At the r²SCAN+rVV10 level, the 180° domain wall on (21-30) in wurtzite ZnO (an IDB* with a kink every 2½ cells, whose step moves those kinks, at -4% biaxial strain across the polar axis) (remark: this method missed its lab check) shows a dilatation normal to the domain wall of 10 pm.